First-principles data

* SiO2/Si(001) under 1.5% biaxial tension, Si atom (bonded to 3 Si at 2.36 to 2.49 Å; 2.1 Å from the defect's centre; 8.6 Å into the Si from the interface) at a Si vacancy (charge 0; 7.6 Å into the Si from the interface) in a stack: r2SCAN ΔSCF on HSE06 geometries (remark: atoms' shifts narrowly missed their lab check; one small model of the interface; the frozen core made Si's shifts 12% too large in test molecules) Si 2p binding energy shift with respect to the same atom without the defect -0.06 eV